Simulation summary

According to DFT (r2SCAN), O interstitial in amorphous In-Ga-Zn-O (In:Ga:Zn = 5:1:3) (site whose q = 0 relaxed structure is a peroxide, cation distances 2.03 Å (Zn), 2.18 Å (In) and 2.65 Å (In) for one O, 2.10 and 2.16 Å (both In) for the other, n-type limit with EF at the CBM, ½O₂ reservoir) (remark: a learned potential made the glass; not checked against measurements, and a related check on crystals missed; a single hole may be bound too weakly; one site in one model) has a ΔEf (charge -1) of 0.43 eV.
According to r2SCAN with HSE06 band edges, a Mg interstitial (Mgᵢ) in CuAu-ordered GaAlAs₂ (P4̄m2) (chemically ordered alloy, growth conditions giving the lowest formation energy, Δμ(Mg) = -0.72 eV with respect to elemental Mg) (remark: a lower state may be missing; the guest may have taken a host atom's site; not checked against measurements) has a formation energy E_f of the defect with charge 0 for a Fermi level at the top of the valence band of 2.47 eV.
According to rev-vdW-DF2, the reaction CH3C(CH)N* + O* → CH3C(C)N* + OH* on Mo(321) (remark: this method missed its lab check) has an activation energy relative to the separately adsorbed reactants of 1.34 eV.
According to HSE06 on r2SCAN geometries, a Zn atom (neighbours O at 1.91, 1.94, 2.21 and 2.21 Å; nearest metal Zn at 2.81 Å; 2.09 Å from the defect) at an O vacancy (charge +1; the missing O was bonded to 4 Zn; nearest metals Zn at 2.0 Å, Zn at 2.0 Å, Zn at 2.1 Å, Zn at 2.2 Å and Zn at 2.8 Å) in amorphous Ga-Zn-O with Ga:Zn = 1:5 (remark: a learned potential made the glass; it may ionize in a larger cell; this form is never the stable one in HSE06) has a s-projected atomic spin population (PAW sphere) of 0.026 electrons, a l = 1 projected spin population in the atom's PAW augmentation sphere of 0.023 electrons and a d spin density integrated over the atom's PAW sphere of 0.011 electrons.